Computed values

Crystal & Space group & Method & Result \\
\hline
InTl$_4$K$_3$Br$_8$ & R$\bar{3}$m & r2SCAN+rVV10 & field gradient Vzz (K) 0.045 ×10²¹ V/m²; field gradient's asymmetry (K) 0.69; quadrupole coupling size (K) 0.066 MHz; highest NQR line (K) 0.036 MHz; field gradient Vzz (In) 0.182 ×10²¹ V/m²; field gradient's asymmetry (In) 0.00 \\
Na3PdRh3S8 & R-3m & r²SCAN & r2SCAN gap without the coupling 0.70 eV \\
Hf$_8$C$_4$N & R$\bar{3}$m & r²SCAN & electrons per atom (filled shells, Hf 5d) 2.8; band centre from the Fermi level (filled shells, Hf 5d) -2.80 eV; electrons per atom (filled shells, C 2p) 3.3; band centre from the Fermi level (filled shells, C 2p) -3.63 eV; electrons per atom (filled shells, N 2p) 4.1; band centre from the Fermi level (filled shells, N 2p) -4.85 eV \\
Ga$_4$Ca$_3$Ge$_2$ & P$\bar{6}$2m & r²SCAN & mean interband ε2 from 800 to 2500 nm 28 \\
MnBaP$_2$S$_8$ & P$\bar{3}$ & r²SCAN & energy above hull 98 meV/atom; cohesive energy 3.73 eV/atom; density 3.27 g/cm³ \\
ScPtGaGe & C2/m & r²SCAN & resistivity times mean free path along worst axis 25.9 ×10⁻¹⁶ Ω m² \\
GaFeNiO$_4$ & P4$_1$22 & HSE & computed least direct gap 3.14 eV \\
HfGdN$_2$ & R$\bar{3}$m & r²SCAN & formation energy -1.90 eV/atom \\
Nb$_8$LaO$_{14}$ & Pbam & r²SCAN & field gradient Vzz (La) -14.4 ×10²¹ V/m²; field gradient's asymmetry (La) 0.27; quadrupole coupling size (La) 71.8 MHz; highest NQR line (La) 15.3 MHz \\
orthorhombic BaI$_2$ & - & r2SCAN+rVV10 & elastic constant (C11) 35.8 GPa; elastic constant (C12) 19.7 GPa; elastic constant (C13) 15.3 GPa; elastic constant (C22) 29.6 GPa; elastic constant (C23) 20.3 GPa; elastic constant (C33) 42.8 GPa \\
Pt$_2$BaGe & Pnma & r²SCAN & quadrupole coupling size (Ge) 29.1 MHz; highest NQR line (Ge) 4.83 MHz \\
CrNiNa$_2$F$_7$ & Imma & r2SCAN+U & formation energy -2.87 eV/atom \\
SnCa$_6$O$_8$ & Fm$\bar{3}$m & r²SCAN & bulk over shear modulus 1.53; longitudinal sound speed 7.35 km/s; transverse sound speed 4.34 km/s; mean sound speed 4.81 km/s; Debye temperature 589 K; minimum lattice thermal conductivity 1.5 W/(m K) \\
Mo$_5$W$_4$Sc & P4/mmm & r²SCAN & states at Fermi level with spin-orbit coupling 0.53 per eV per atom \\
Sr3SbN & P63/mmc & r2SCAN+rVV10 & mean Bader basin volume (Sr) 21.0 Å³; mean Bader basin volume (Sb) 59.8 Å³; mean Bader basin volume (N) 18.2 Å³ \\
MgFeAl6Si2O12(BO3)2 & Pmc21 & r2SCAN+U & energy above hull 0.0 meV/atom; density 3.07 g/cm³ \\